First-principles data

crystal	space group	method	result
C10H9NO6	P-1	r2SCAN+rVV10	average electron effective mass 19.00 m0
cubic Ti4P3	I-43d, no. 220	r²SCAN	reflectance at a wavelength of 450 nm 41 %; reflectance at a wavelength of 550 nm 49 %; reflectance at a wavelength of 633 nm 57 %; reflectance at a wavelength of 650 nm 58 %
cubic AlMoFe2	Fm-3m, no. 225	r²SCAN	slope of ln(magnetic moment) vs. ln(volume) 2.36; bulk modulus B 151 GPa
monoclinic C15H13BrN2O	P2_1, no. 4	r2SCAN+rVV10	NN H–N separation 1.02 Å; NN C–H separation 1.08 Å; NN C–O separation 1.24 Å; NN C–N separation 1.28 Å; d_NN(C–C) 1.39 Å; NN C–Br separation 1.90 Å
BaPdN	P42/mmc	r²SCAN	N NQCC (absolute value) 0.331 MHz; highest ν_NQR(N) 0.287 MHz
monoclinic NH4SbCl6	C2/c, no. 15	r2SCAN+rVV10	Bader volume averaged over N sites 15.9 Å3; Bader volume averaged over H sites 3.0 Å3; Bader volume averaged over Sb sites 12.2 Å3; Bader volume averaged over Cl sites 29.5 Å3
monoclinic NpScLi2F8	C2, no. 5	r²SCAN	separation of the two highest valence bands in the VBM spin channel 0.01 eV
hexagonal CrHf2B6	P6/mmm, no. 191	r²SCAN	formation energy per atom -0.77 eV per atom
monoclinic Ti6LaO12	Cm, no. 8	r2SCAN+U	formation energy per atom -3.29 eV per atom
Pu2O2S	P-3m1	r²SCAN	total magnetic moment per atom 0.00 μ_B/atom
monoclinic Zr2HfNp3N6	C2/m, no. 12	r²SCAN	volume per atom 13.4 Å^3/atom
trigonal Zr3C2N	P-3m1, no. 164	r²SCAN	rigidity modulus 182 GPa; tensile modulus 435 GPa; ν 0.20; mass per unit volume 6.76 g/cm³; bulk modulus B 240 GPa; A_U 0.00
orthorhombic MnHfSi	Pnma, no. 62	r²SCAN	density of electronic states at ε_F 0.24 per eV per atom
tetragonal Al2Co	I4/mmm, no. 139	r²SCAN	bulk resistivity times mean free path along the axis where the product is largest 40.9 ×10⁻¹⁶ Ω m²; current spin polarization 99 %
monoclinic Tl3KBr6	P2_1/c, no. 14	r2SCAN+rVV10	NN Tl–Br separation 2.75 Å; NN K–Br separation 3.18 Å
tetragonal WNb2B2	P4/mbm, no. 127	r²SCAN	density of electronic states at ε_F 0.25 per eV per atom